{"compound": "Zr2MoHfSi4", "space_group": "Pm", "method": "PBEsol", "near-Fermi-level density of states (DOS, window half-width ≈ 0.2 eV) [states/eV per atom]": 0.552}
{"compound": "Rh3MoZr2", "space_group": "R-3m, #166", "system": "+3% (0001) biaxial strain, out-of-plane dimension fixed", "method": "PBE", "near-Fermi-level density of states (DOS, window half-width ≈ 0.2 eV) [states/eV per atom]": 1.004, "elastic strain energy [meV atom⁻¹]": 38.30, "mean in-plane normal stress in the tension-positive convention [GPa]": 11.22}
{"compound": "InTi6Sb", "space_group": "P-6m2, #187", "system": "pressure: 7.5 GPa", "method": "revTPSS", "near-Fermi-level density of states (DOS, window half-width ≈ 0.2 eV) [states/eV per atom]": 1.017}
{"compound": "Fe2YB2", "space_group": "I4/mmm, #139", "method": "LDA", "near-Fermi-level density of states (DOS, window half-width ≈ 0.2 eV) [states/eV per atom]": 0.741, "spin polarization around the Fermi energy [%]": -45.87, "largest on-site spin moment [μ_B]": 0.768}
{"compound": "WMoN2", "space_group": "P3m1", "system": "-1% biaxial strain in the (0001) plane", "method": "RPBE", "near-Fermi-level density of states (DOS, window half-width ≈ 0.2 eV) [states/eV per atom]": 0.351}
{"compound": "delta-AuSn", "space_group": "P63/mmc", "system": "-1% uniaxial strain along [11-20]", "method": "LAK", "near-Fermi-level density of states (DOS, window half-width ≈ 0.2 eV) [states/eV per atom]": 0.334, "⟨vF⟩ [10⁵ m/s]": 11.60, "elastic strain energy [meV atom⁻¹]": 0.227, "uniaxial stress (tension positive) [GPa]": -0.279}
{"compound": "SnP", "space_group": "P63/mmc, #194", "system": "wurtzite-type initial configuration", "method": "LDA", "remark": "doubtful", "near-Fermi-level density of states (DOS, window half-width ≈ 0.2 eV) [states/eV per atom]": 0.185}
{"compound": "L12 Pd3Pt", "system": "fixed MnPd3 cell", "method": "PBE", "near-Fermi-level density of states (DOS, window half-width ≈ 0.2 eV) [states/eV per atom]": 1.950, "⟨vF⟩ [10⁵ m/s]": 2.694}
{"compound": "MoNbN2", "space_group": "P-3m1, #164", "system": "-2% strain applied along the [0001] axis", "method": "PBEsol", "near-Fermi-level density of states (DOS, window half-width ≈ 0.2 eV) [states/eV per atom]": 0.377, "elastic strain energy [meV atom⁻¹]": 9.784, "uniaxial stress (tension positive) [GPa]": -15.02}
{"compound": "VZrS4", "space_group": "P2/m", "method": "PBE", "near-Fermi-level density of states (DOS, window half-width ≈ 0.2 eV) [states/eV per atom]": 0.484, "spin polarization around the Fermi energy [%]": 86.68, "largest on-site spin moment [μ_B]": 1.278}
{"compound": "Zr2Hf2C3N", "space_group": "R-3m, #166", "system": "under biaxial strain of -1.2% in the (0001) plane", "method": "r2SCAN", "near-Fermi-level density of states (DOS, window half-width ≈ 0.2 eV) [states/eV per atom]": 0.161}
{"compound": "L12 Al3Li", "system": "+1.5% [111] uniaxial strain, lateral dimensions fixed", "method": "LDA", "near-Fermi-level density of states (DOS, window half-width ≈ 0.2 eV) [states/eV per atom]": 0.311, "⟨vF⟩ [10⁵ m/s]": 11.99, "elastic strain energy [meV atom⁻¹]": 1.241, "uniaxial stress (tension positive) [GPa]": 1.753}